r2SCAN meta-GGA gives Ti2Ni in Fd-3m (remark: the magnetic order is undecided) a total magnetic moment per atom of 0.09 μB per atom.

r2SCAN meta-GGA gives ScV2Al20 in Fd-3m a total magnetic moment per atom of 0.00 μB per atom.

r2SCAN meta-GGA gives Hf3Ir4Al8 in Fm-3m a total magnetic moment per atom of 0.00 μB per atom.

r2SCAN meta-GGA gives Ba4SrO5 in I4/m a total magnetic moment per atom of 0.00 μB per atom.